| formula | symmetry | case | method | theoretical Eg,surf [eV] |
|---|---|---|---|---|
| Sc7CoI12(10-10) | R-3, No. 148 | I-terminated, with I, I (out of ScI), Sc (out of ScI), I, Sc, I, I, Sc and CoSc beneath | r2SCAN+rVV10 | 0.32 |
| Mo3MgS4(001) | P-1, No. 2 | MgS-terminated, with S beneath | r2SCAN | 1.34 |
| BiTlTe2(10-14) | R-3m, No. 166 | Te-terminated, with TlBi beneath | r2SCAN+rVV10 | 0.55 |
| IrGaS(010) | Pmn21, No. 31 | S-terminated, with Ir beneath | r2SCAN | 0.23 |